Simulation summary

Q: What does GW (G0W0@r²SCAN) give for Ba2ScPaO6 (Fm-3m) (start: r²SCAN)?
A: The computed energy band gap is 6.22 eV.

Task: estimate the r²SCAN+rVV10 result for AlB5P6O24 (#81).
Answer: average volume per atom 13.5 Å3/atom

Task: estimate the HSE06 result for CaBiO2Br (#63).
Answer: static relative permittivity 19.2

Task: estimate the r2SCAN result for CaCuSb (#194).
Answer: bulk modulus K 58 GPa

Task: estimate the rev-vdW-DF2 result for Pt2ScTe6 (#164).
Answer: average volume per atom 26.5 Å3/atom

Task: estimate the HSE06 result for CaB3C4N (Pmm2).
Answer: average volume per atom 11.6 Å3/atom

Q: What does HSE06 give for IrSn3As3 (#8)?
A: The computed minimum direct band gap is 1.13 eV.

Q: What does r²SCAN+D4 with independent particles and r²SCAN+D4's gap, where absorption reaches 1 per μm give for hexagonal GeSb2Te4 (R-3m) (remark: by direct transitions alone, 0.14 eV above the indirect gap)?
A: The photon energy at which the absorption coefficient reaches 1 μm⁻¹ is 0.55 eV.

Q: What does HSE06 give for LiCaF3 (Pm-3m)?
A: The computed energy band gap is 8.99 eV.

Task: estimate the r²SCAN+rVV10 result for Mg4ReN5 (#87).
Answer: ΔEf -0.77 eV per atom

Q: What does r2SCAN give for CdCN2 (#166)?
A: The m*_DOS,e is 0.697 m0, the minimum directional electron effective mass is 0.67 m0, the largest principal value of the conduction-band effective mass tensor is 0.757 m0, the minimum vertical separation between the two lowest conduction bands near the CBM is 4.06 eV, the DOS effective mass md* for holes is 5.067 m0 and the hole effective mass in the lightest direction is 0.541 m0.

Task: estimate the r2SCAN result for A15 Nb3Sn (Pm-3n) (remark: the magnetic order is undecided).
Answer: largest atomic magnetic moment 0.10 Bohr magnetons, μ0M 0.08 T, absolute DOS spin polarization at EF 19 % and energy gain of the FM state over the most stable alternative spin configuration 2 meV per magnetic atom